Simulation summary

Crystal & Symmetry & System & Functional & Remark & Result \\
\hline
clean Ru(0001) & - & reaction Ru(tmm)(CO)3 → C7H5O3Ru* + H* (by C-H scission; Ru(tmm)(CO)3 = tricarbonyl(trimethylenemethane)ruthenium) at a full inhibitor layer of CF3COOH (bound by CF3COOH → C2O2F3* + ½ H2; 6.3 per nm²), 1.57 nm² surface unit cell & rev-vdW-DF2//r2SCAN+rVV10 & not checked against measurements; a surface atom is drawn up, over an unknown barrier; from a constrained structure, not a true saddle; the inhibitors move aside, over an unknown barrier & apparent barrier (transition state vs. separated reactants) 7.11 eV; activation barrier from the adsorbed state 7.37 eV; E$_{TS}$(inhibited) − E$_{TS}$(uninhibited), each at its best site 10.14 eV \\
(101) surface of α-cristobalite SiO$_{2}$ with a single-silanol density of 4.9 nm⁻² & - & adsorbed product of the step O-Zr(C5H5)(NMe2)2* → O-ZrH(C5H5)(NMe2)* + MeN=CH2 (earlier: ZrCp(NMe2)3 binds at O-H and loses NMe2 as HNMe2), coverage 0.61 × 10¹⁴ cm⁻² & r2SCAN on r2SCAN+rVV10 geometries & the product may have lower forms & adsorption-induced vacuum level shift ΔE$_{vac}$ (relative to the surface without adsorbate) -0.68 eV \\
wz-ZnO with Ga and compensating vacancies on 4.17% and 2.08% of the cation lattice sites, respectively & - & zero external stress, random alloy modelled by one Zn$_{45}$Ga$_{2}$O$_{48}$ SQS & HSE06 hybrid DFT & the same calculation in r2SCAN+rVV10 missed its lab check & ε∞ (E ⊥ c) 3.68; electronic contribution-only relative permittivity ε$_{∞}$,33, 3 ∥ c 3.73 \\
corundum-type gallia & - & Si substituting for Ga ($\mathrm{Si_{Ga}}$), charge state +1, free-carrier scattering neglected, defect concentration 1 × 10²⁰ cm⁻³, directionally averaged & HSE06 (partly with r2SCAN force constants) + T-matrix and Boltzmann transport & the same calculation in r2SCAN missed its lab check on dopants that give free carriers; the defect's scattering is probably a little low & decrease in the lattice contribution to the thermal conductivity at 300 K 5.8 %; additional thermal resistivity at 300 K 4.2 m K/kW \\
wurtzite gallium(III) nitride & P6$_{3}$mc & Ag substituting for Ga ($\mathrm{Ag_{Ga}}$), M$_{tot}$ = 2 μ_B at q = 0, M$_{tot}$ = 1 μ_B at q = -1 & HISS & such values missed their lab check & vertical photoluminescence energy for electron capture at charge 0 2.12 eV; vertical photoionization energy for electron emission from charge state -1 3.02 eV; vertical emission energy for radiative hole capture at charge state -1 1.03 eV; vertical photoionization energy for hole emission from charge state 0 1.94 eV \\
freestanding rutile-type GeO$_{2}$ (P42/mnm) nanosheet with (001) faces and a thickness of 9 cation layers & - & clean slab & r2SCAN+rVV10 & not checked against measurements & mean QTAIM charge of the cations in cation plane 1 from the surface (top and bottom averaged) 2.38 e; mean QTAIM charge of the cations in cation plane 2 from the surface (top and bottom averaged) 2.53 e; mean QTAIM charge of the cations in cation plane 3 from the surface (top and bottom averaged) 2.58 e; mean QTAIM charge of the cations in cation plane 4 from the surface (top and bottom averaged) 2.58 e; mean QTAIM charge of the cations in cation plane 5 from the surface (top and bottom averaged) 2.59 e \\
one adsorbed Cu atom at an A-type step (square microfacet) of Cu(111) with an alternating Cu–Co step edge & - & - & DFT (PBEsol) & the same calculation in r2SCAN+rVV10 missed its lab check on metal adatoms; the added element's arrangement is assumed & atomic adsorption energy at the ascending step edge, relative to the free atom (negative if bound) -3.870 eV \\
bare α-Al2O3(0001) & - & reaction Al* + HCOOH(g) → Al(HCOO)* + H* (on O) at a top Al atom (originally bonded to 3 O), 1.37 nm² cell & ωB97M-V//r2SCAN+rVV10 & not checked against measurements & ΔE$_{rxn}$ for the ligand-uptake step -2.47 eV \\
hydrogenated amorphous carbon (a-C:H, 36 at.% H, C$_{96}$H$_{54}$ cell) & - & one H2 molecule, passing through the 26-membered carbon ring at one cell's bottleneck, centered 1.43 Å from the nearest atom of the glass before gas insertion, closest approach H to H 1.68 Å & rev-vdW-DF2 on r2SCAN+rVV10 geometries & the same calculation in r2SCAN+rVV10 missed its lab check on average over such films; the glass is a bond-switching model & permeation energy barrier ΔE$_{perm}$ (top of the easiest pathway through the glass, with the free gas as zero) 0.81 eV; overall diffusion barrier along the optimal minimum-energy path (MEP) through the glass, referenced to the lowest-energy site 0.97 eV \\
the gas-phase ligand exchange Ni(CH2CHCH2)Cp + Al(CH3)3 → Ni(CH2CHCH2)(CH3) + Al(CH3)2Cp & - & - & transition-state theory with Eckart tunneling on ωB97M-V//ωB97X-D3(BJ) & not checked against measurements; in ωB97M-V at 300 °C it's limited by the products' separation, so only an upper bound & common logarithm of the limiting high-pressure reaction probability per collision at 100 °C -17.5; common logarithm of the limiting high-pressure reaction probability per collision at 200 °C -13.5; common logarithm of the limiting high-pressure reaction probability per collision at 300 °C -11.0; common logarithm of the limiting high-pressure reaction probability per collision at 400 °C -9.7 \\
(100) surface of β-ZrF$_{4}$ with one ZrF$_{4}$ unit added & - & ligand transfer F* + TiCl4 → Cl* + TiFCl3, which hands Cl to the added Zr atom (originally bonded to 6 F), surface unit cell of 1.54 nm² & RPBE//r2SCAN+rVV10 & not checked against measurements & adsorption energy before reaction (negative if bound) 1.02 eV; energy of reaction between the separated reactants and the separated products 0.13 eV; energy of the adsorbed product state with respect to the separated reactants 0.47 eV; product desorption energy -0.34 eV \\
an adlayer of CH3O on Si-terminated NbSi2(10-12) & - & 1.53 nm² cell & rev-vdW-DF2 & the surface itself rearranges & Φ at 11.7 adsorbates per nm² 2.48 eV; average Bader charge per adsorbate at a coverage of 11.7 nm⁻² -0.83 e \\
Ba2Cu3P4 & Ibam & r2SCAN structure, axes c < a < b & r2SCAN+SOC + Boltzmann transport with a constant relaxation time & the same calculation in r2SCAN missed its lab check on Hall coefficients for a constant mean free path & low-field Hall coefficient R$_{0}$ for H ∥ a at T = 295 K 7.66 ×10⁻¹⁰ m³/C; weak-field ordinary Hall coefficient at 295 K with the magnetic field along the b axis 10.2 ×10⁻¹⁰ m³/C; R$_{H}$ (ordinary, B → 0, B ∥ c, T = 295 K, negative if electron-like) 10.4 ×10⁻¹⁰ m³/C; ordinary R$_{H}$ at 295 K (low-field limit, directional average, negative if electron-like) 9.41 ×10⁻¹⁰ m³/C \\
reaction Ni(tmeda)Cl2* + BH2* → Ni(tmeda)Cl* + BH2Cl* on Ni(111) & - & tmeda: tetramethylethylenediamine & harmonic transition-state theory on rev-vdW-DF2 & this method missed its lab check on barriers; the path may rise further; the barrier may be far too high, as the path may not begin at the reactant's lowest pose; only an estimate, as no saddle converged & log₁₀(k$_{1}$/s⁻¹), forward step, per site with θ = 1 for each adsorbed reactant, T = 200 °C 9.3; log₁₀(k$_{1}$/s⁻¹), forward step, per site with θ = 1 for each adsorbed reactant, T = 300 °C 9.8; log₁₀(k$_{1}$/s⁻¹), forward step, per site with θ = 1 for each adsorbed reactant, T = 400 °C 10.2; 300 °C reverse rate constant per site at unit coverages, log10(k/s⁻¹) 3.9 \\
zinc-blende AlAs & F-43m & Na on Al's site & HSE06 hybrid DFT & - & no-phonon line energy for electron trapping by the defect in charge state -1 1.11 eV; relaxation energy E$_{rel}$ (electron capture, initial charge -1) 0.28 eV; mean energy of the phonons coupled to electron capture by a center of charge -1 33 meV; lower limit on the Huang–Rhys factor for electron capture by a center of charge -1 8.4; configuration-coordinate crossing-point barrier for electron capture by the -1 charge state 0.62 eV; vertical emission energy for radiative electron capture by the -1 state 0.83 eV \\
gas-phase oxidative addition of HCl to RhCl3 to form RhHCl4 & - & - & transition-state theory with Eckart tunneling on ωB97M-V//ωB97X-D3(BJ) & this method missed its lab check on rates; a ground state's spin is unsure; needs a change of spin, so may be far slower; may be far slower at low pressure; a path in another spin may be far faster & log_10 P$_{rxn}$ per collision (triplet PES, T = 100 °C, high-pressure limit) -18.7; log_10 P$_{rxn}$ per collision (triplet PES, T = 200 °C, high-pressure limit) -15.3; log_10 P$_{rxn}$ per collision (triplet PES, T = 300 °C, high-pressure limit) -13.2; log_10 P$_{rxn}$ per collision (triplet PES, T = 400 °C, high-pressure limit) -11.6 \\